Computed values

HfPt₆Al [P4/mmm] | r2SCAN meta-GGA | imaginary part of the interband dielectric function at 3 eV 24 | imaginary part of the interband dielectric function at 5 eV 10
SrCaRhGa [R3m] | r²SCAN+rVV10 | imaginary part of the interband dielectric function at 3 eV 4.8 | imaginary part of the interband dielectric function at 5 eV 2.6
TiNb₂Ge₂ [P4/mbm] | r2SCAN meta-GGA | imaginary part of the interband dielectric function at 3 eV 17 | imaginary part of the interband dielectric function at 5 eV 12
Fe5Co3 [Immm] | r2SCAN meta-GGA | imaginary part of the interband dielectric function at 0.5 eV 26 | imaginary part of the interband dielectric function at 0.75 eV 25 | imaginary part of the interband dielectric function at 1 eV 22 | imaginary part of the interband dielectric function at 1.25 eV 20 | imaginary part of the interband dielectric function at 1.5 eV 20 | imaginary part of the interband dielectric function at 2 eV 18
SrYRu₂Si₂ [P4mm] | r2SCAN meta-GGA | imaginary part of the interband dielectric function at 3 eV 9.5 | imaginary part of the interband dielectric function at 5 eV 7.4
NiCu₂Au [I4/mmm] | r2SCAN meta-GGA | imaginary part of the interband dielectric function at 3 eV 10 | imaginary part of the interband dielectric function at 5 eV 5.3
Co₂Pt [Cmcm] | r2SCAN meta-GGA | imaginary part of the interband dielectric function at 0.5 eV 55 | imaginary part of the interband dielectric function at 0.75 eV 49 | imaginary part of the interband dielectric function at 1 eV 45 | imaginary part of the interband dielectric function at 1.25 eV 47 | imaginary part of the interband dielectric function at 1.5 eV 48 | imaginary part of the interband dielectric function at 2 eV 30
Sc₄Zr [I4/m] | r2SCAN meta-GGA | imaginary part of the interband dielectric function at 3 eV 9.9 | imaginary part of the interband dielectric function at 5 eV 3.4
La₂MgZrO [P4/mmm] | r2SCAN meta-GGA | imaginary part of the interband dielectric function at 0.5 eV 53 | imaginary part of the interband dielectric function at 0.75 eV 35 | imaginary part of the interband dielectric function at 1 eV 30 | imaginary part of the interband dielectric function at 1.25 eV 26 | imaginary part of the interband dielectric function at 1.5 eV 21 | imaginary part of the interband dielectric function at 2 eV 25
CuP₂ [Pna2₁] | r2SCAN meta-GGA | imaginary part of the interband dielectric function at 3 eV 6.5 | imaginary part of the interband dielectric function at 5 eV 9.9
SrGeP [P4/nmm] | r²SCAN+rVV10 | imaginary part of the interband dielectric function at 3 eV 5.5 | imaginary part of the interband dielectric function at 5 eV 7.9
PtCuAg2 [Pmm2] | r2SCAN meta-GGA | imaginary part of the interband dielectric function at 0.5 eV 42 | imaginary part of the interband dielectric function at 0.75 eV 37 | imaginary part of the interband dielectric function at 1 eV 28 | imaginary part of the interband dielectric function at 1.25 eV 22 | imaginary part of the interband dielectric function at 1.5 eV 18 | imaginary part of the interband dielectric function at 2 eV 17